{"formula": "Na2AsPS4", "sg": "P1, No. 1", "case": "[001] axis strained by +2%, remaining dimensions unchanged", "xc": "HSE06 hybrid DFT", "calculated minimum vertical band gap [eV]": 2.428}
{"formula": "CsYHgBr6", "sg": "P312", "case": "at 1 GPa", "xc": "GW (G0W0@PBE)", "calculated minimum vertical band gap [eV]": 3.693}
{"formula": "AlSiCN", "sg": "P3m1, No. 156", "case": "ε_biax = +2.4% in the (0001) plane, all other strains zero", "xc": "r2SCAN meta-GGA", "calculated minimum vertical band gap [eV]": 4.447}
{"formula": "Ca3Sn2PbTe6", "sg": "C2/m, No. 12", "xc": "GW (G0W0@r2SCAN)", "calculated minimum vertical band gap [eV]": 0.739}
{"formula": "Li3N", "sg": "Pm-3m, No. 221", "case": "-1.5% strain applied along the [001] axis", "xc": "r2SCAN0", "calculated minimum vertical band gap [eV]": 3.540}
{"formula": "La2ScAlO6", "sg": "R-3, No. 148", "xc": "optB86b-vdW", "calculated minimum vertical band gap [eV]": 4.347}
{"formula": "SrLi2SiTe4", "sg": "I222", "xc": "HSE06 hybrid DFT", "calculated minimum vertical band gap [eV]": 1.310, "directional harmonic mean hole mass ⟨1/m_h*⟩⁻¹ [m_0]": 0.447}
{"formula": "Zn3Mg3Se5Te", "sg": "P3m1, No. 156", "xc": "TASK", "calculated minimum vertical band gap [eV]": 2.075}
{"formula": "KSbF6", "sg": "Fm-3m, No. 225", "xc": "DD-PBE0", "calculated minimum vertical band gap [eV]": 13.28}
{"formula": "NaTl3Br4", "sg": "Cmmm", "case": "+2% uniaxial strain along [010]", "xc": "HSE06 hybrid DFT", "calculated minimum vertical band gap [eV]": 2.816}
{"formula": "Li2CdSnS4", "sg": "I-42m", "case": "+1.5% biaxial strain in the (001) plane", "xc": "RS-DDH", "calculated minimum vertical band gap [eV]": 3.329, "experiment": "unstrained Li2CdSnS4 (orthorhombic, Pmn21): band gap 3.26 eV"}
{"formula": "AlB2N3", "sg": "P3m1, No. 156", "case": "under biaxial strain of +1% in the (11-20) plane", "xc": "r2SCAN meta-GGA", "calculated minimum vertical band gap [eV]": 4.746}
{"formula": "Al6P2AsSb3", "sg": "P3m1, No. 156", "case": "under biaxial strain of -1.5% in the (11-20) plane", "xc": "HISS", "calculated minimum vertical band gap [eV]": 1.115, "elastic strain energy [meV atom⁻¹]": 5.332, "mean in-plane normal stress in the tension-positive convention [GPa]": -2.309}
{"formula": "ordered Al0.5In0.5P0.25As0.25Sb0.5", "sg": "Fmm2, No. 42", "xc": "HSE06 hybrid DFT", "calculated minimum vertical band gap [eV]": 0.870}
{"formula": "PbAg2Se2", "sg": "P-3m1", "xc": "revTPSS", "calculated minimum vertical band gap [eV]": 0.420}
{"formula": "4H-SiC", "case": "ε_biax = -1.5% in the (11-20) plane, all other strains zero", "xc": "DD-r2SCANH", "calculated minimum vertical band gap [eV]": 4.705, "experiment": "unstrained SiC (cubic, F-43m): smallest direct gap 6.0 eV (300 K)"}